Q: What does HISS give for AlNbTaV3 in #160?
A: The average DOS within approximately ±0.4 eV of the Fermi level is 0.755 states/eV per atom and the energy relative to the composition-weighted average of Nb2V3Al and Ta2V3Al in their R-3m forms is 0.499 meV per atom.

Task: estimate the DFT (r2SCAN) result for MgSiSr in #131.
Answer: mass per unit volume 2.582 g/cm3, ⟨dNN⟩ 3.081 Å, a 5.029 Å, c 7.118 Å and average of the 4 shortest interatomic distances from the Mg site 3.081 Å

Task: estimate the TASK result for AlGe2In3S2 in #5.
Answer: directional harmonic mean hole mass ⟨1/mh*⟩⁻¹ 0.620 m_e

Q: What does WC give for AgCaIn2 in #160?
A: The theoretical electronic band gap is 0.0 eV.

Task: estimate the DFT-PBEsol result for AsGaInN in #160 (-3% biaxial strain in the (0001) plane, other dimensions held) (remark: without LO-TO splitting).
Answer: highest optical phonon frequency at Γ 579 1/cm

Task: estimate the DFT (LDA) result for Ba3O4Pt in #139 (+0.5% biaxial strain in the (001) plane) (remark: without LO-TO splitting).
Answer: highest optical phonon frequency at Γ 641 1/cm

Q: What does PET-OMat-S (machine-learned potential) give for AlGeTi in #189?
A: The volume per atom is 16 Å^3/atom.

Task: estimate the SCAN+rVV10 result for LaAg2Al2 in I4/mmm (-1.5% biaxial strain in the (110) plane).
Answer: average DOS within approximately ±0.2 eV of the Fermi level 0.543 states/eV per atom, ΔE vs. the undeformed cell 3.239 meV per atom and average in-plane stress (tensile positive) -1.696 GPa

Task: estimate the WC result for CuFe2Pd3 in #123 (on the lattice of Fe2Pd3Au).
Answer: theoretical electronic band gap 0.0 eV

Task: estimate the hybrid DFT (HSE06) result for AsGe4Sb3Sr2 in #8 (on the lattice of Sr2Sn4Sb3As).
Answer: theoretical electronic band gap 0.2 eV

Task: estimate the DFT (r2SCAN) result for cubic perovskite CsF3Hg in #221 (-2.4% biaxial strain in the (111) plane) (remark: doubtful).
Answer: directional harmonic mean hole mass ⟨1/mh*⟩⁻¹ 0.861 m_e

Q: What does DFT (r2SCAN) give for AsPb4Sb3Sr2 in #8?
A: The incompressibility is 29 GPa.

Task: estimate the HISS result for GeSiTi2Zr2 in #99 (-1% biaxial strain in the (001) plane).
Answer: frequency of the lowest Γ-point optical mode (negative values denote imaginary frequencies) 143.0 1/cm

Q: What does DFT (r2SCAN) give for AcNa2Se4Y in #10?
A: The formation energy is -2.0 eV/atom.

Q: What does DFT-PBEsol give for anti-ThCr2Si2-type BiGd2O2 (+0.5% uniaxial strain along [001])?
A: The ⟨ε⊥⟩ is -0.097 %.

Task: estimate the DFT (r2SCAN) result for Ge3O2Se4 in #1 (-2.4% biaxial strain in the (010) plane) (remark: without LO-TO splitting).
Answer: highest optical phonon frequency at Γ 801 1/cm

Task: estimate the DFT-PBEsol result for Cd2Mg2SSe3 in Amm2.
Answer: incompressibility 52 GPa

Task: estimate the DD-r²SCANH result for CuInSe4Si in #82.
Answer: theoretical electronic band gap 2.3 eV

Task: estimate the DFT-PBEsol result for AlB8Hf2Ta in #191.
Answer: formation energy -0.7 eV/atom

Q: What does DFT (LDA) give for Li2TlNO4 in I-42m (remark: doubtful: it includes the strain energy of another functional's geometry)?
A: The formation energy is -1.2 eV/atom.

Experimentally, unstrained ZnSiP2 (I-42d) has an electronic permittivity of 9.68 (along c, 300 K, infrared reflectivity) and a refractive index of 3.31 (at 600 nm, in the basal plane, 300 K).
Task: estimate the DFT-PBEsol result for chalcopyrite-type zinc silicon diphosphide (-3% uniaxial strain along [110], other dimensions held) (remark: doubtful).
Answer: mean high-frequency relative permittivity 10.85 and directionally averaged long-wavelength refractive index 3.294

Q: What does PET-OMAD-S (machine-learned potential) give for tantalum tetratelluride in #124 (+1.6% uniaxial strain along [001], other dimensions held)?
A: The frequency of the lowest Γ-point optical mode (negative values denote imaginary frequencies) is 66.19 1/cm.

Q: What does hybrid DFT (HSE06) give for AlGaN5Sc3 in #107?
A: The theoretical electronic band gap is 1.4 eV.

Task: estimate the MACE-MPA-0 (machine-learned potential) result for AgCu2SbTe4 in #121 (+1.5% biaxial strain in the (110) plane) (remark: without LO-TO splitting).
Answer: highest optical phonon frequency at Γ 151 1/cm

Task: estimate the hybrid DFT (HSE06) result for AgLiNaSb in #186.
Answer: theoretical electronic band gap 0.3 eV

Task: estimate the rVV10 result for S3TeVZr in #156.
Answer: formation energy -1.0 eV/atom

Task: estimate the TASK result for molybdenum diphosphide in #12.
Answer: average DOS within approximately ±0.2 eV of the Fermi level 0.205 states/eV per atom

Q: What does DFT (LDA) give for Ga2NbO8Ta in #8 (remark: doubtful: it includes the strain energy of another functional's geometry)?
A: The formation energy is -2.7 eV/atom.

Q: What does DFT-PBEsol give for TiHfTaGe6 in P2?
A: The frequency of the lowest Γ-point optical mode (negative values denote imaginary frequencies) is 81.67 1/cm.

Q: What does SCAN+rVV10 give for Ga3Ti4 in #191?
A: The theoretical electronic band gap is 0.0 eV.

Task: estimate the hybrid DFT (HSE06) result for ordered GaAs0.75P0.25 in #38.
Answer: volume per atom 24 Å^3/atom

Task: estimate the evGW0@r²SCAN result for Rb2SeBr4 in I4/mmm (+2% biaxial strain in the (110) plane, other dimensions held).
Answer: theoretical lowest direct bandgap 4.621 eV